Benchmark for cubic CaSiO3 perovskite (Pm-3m)

### Bulk modulus
| source | value | notes |
|---|---|---|
| LDA | 250.3 GPa | calculated |
| GGA-PBE | 215 GPa | calculated |
| MACE-MPA-0 (machine-learned potential) | 224.6 GPa | calculated |
| HSE06 | 243.5 GPa | calculated |
| AFQMC | 241.7 GPa | calculated |
| rigid-ion Morse (force field) | 234.5 GPa | calculated |
| r²SCAN | 243.6 GPa | calculated |
| revPBE | 191.5 GPa | calculated |
| WC | 231.2 GPa | calculated |
| GAM | 207.5 GPa | calculated |
| GGA-PBEsol | 231.5 GPa | calculated |
| HISS | 259.6 GPa | calculated |
| measured | 232 GPa | perovskite, X-ray diffraction compression |
| measured | 236 GPa | cubic perovskite, 300 K, isothermal, compression |
| measured | 246 GPa | perovskite, third-order Birch-Murnaghan fit, X-ray diffraction compression |

### Density
| source | value | notes |
|---|---|---|
| r²SCAN | 4.24 g/cm³ | calculated |
| GGA-PBE | 4.105 g/cm³ | calculated |
| GGA-PBEsol | 4.24 g/cm³ | calculated |
| r²SCAN+rVV10 | 4.26 g/cm³ | calculated |
| r²SCAN0 | 4.31 g/cm³ | calculated |
| HSE06 | 4.249 g/cm³ | calculated |
| measured | 4.25 g/cm³ | perovskite |
| measured | 4.258 g/cm³ | cubic perovskite, 298 K, zero-pressure value from equation-of-state fit, DAC X-ray diffraction |